With MACE-MPA-0 (machine-learned potential), we obtain for V_Sr^{0} (13-fold site) in Sr6AgIn intermetallic (C2/m) (32 atoms per supercell, pure elements as reference) an E_form of 1.2 eV.